Q: What does Hartree-Fock+SOC give for Ca2 Cd1 O3 in #71?
A: The calculated Eg (direct) is 9.641 eV.

Task: estimate the LDA result for Pb7Ge4Si in P3m1.
Answer: V/N 31.4 Å^3/atom